Within r²SCAN, V_O in a TiN(001)/a-HfO$_2$/TiN(001) stack (within the amorphous HfO$_2$ layer, d = 7.0 Å from the electrode's outermost plane, interface 1, 3 Hf neighbours, 8.6×10¹³ cm^-2) (remark: one site in one model) is found to have a charge state at the electrode's Fermi level of 0.00 e, a number of Bader electrons that the electrode gains from the defect of 0.03 and a shortest distance across the vacancy, Hf-Hf of 3.13 Å.
V_O defect in a stack of m-ZrO$_2$(010) sandwiched between TiN(001) electrodes, with added O at an areal density of 5.5 nm⁻² (in monoclinic ZrO$_2$, 6.7 Å from the outermost electrode layer at interface 2, site with 3 Zr nearest neighbours, areal density 9.2×10¹³ cm⁻²) was studied in r²SCAN (remark: one site in one model), where its charge state at the electrode's Fermi level equals 2 e, its number of Bader electrons that the electrode gains from the defect equals 0.73 and its shortest distance across the vacancy, Zr-Zr equals 3.70 Å.
an extra H atom at an interstitial site in a stack of monoclinic HfO$_2$(010) between Mo(110) electrodes (host: monoclinic HfO$_2$, distance from electrode surface plane: 10.2 Å at interface 1, defects per unit area: 9.4×10¹³ cm⁻²) was studied in HSE06 (remark: one site in one model), where its charge state at the electrode's Fermi level equals -1 e, its number of Bader electrons that the electrode gains from the defect equals -0.26, its length of the H atom's shortest bond, to Hf equals 1.97 Å and its Bader charge of the H atom equals -0.53 e.
Within HSE06, Al_Si in an amorphous-SiO$_2$ stack between Ru(0001) electrodes carrying 1.1×10¹⁴ additional O per cm² (within the amorphous SiO$_2$ layer, d = 10.3 Å from the electrode's outermost plane, interface 1, 4 O neighbours, 10.5×10¹³ cm^-2) (remark: one site in one model; includes a false magnetism of the electrode) is found to have a charge state at the electrode's Fermi level of -1 e, a number of Bader electrons that the electrode gains from the defect of -0.55, a length of the Al atom's shortest bond, to O of 1.7 Å and a Bader charge of the Al atom of 2.58 e.
Within LAK, interstitial O in an W(110)-electroded amorphous HfO$_2$ stack with an areal O excess of 6.2 nm⁻² (8.5 Å from the electrode's outer plane at interface 1, in the amorphous HfO$_2$, 8.8×10¹³ per cm²) (remark: one site in one model) is found to have a charge state at the electrode's Fermi level of -2 e, a number of Bader electrons that the electrode gains from the defect of -0.82 and a Bader charge of the O atom of -1.37 e.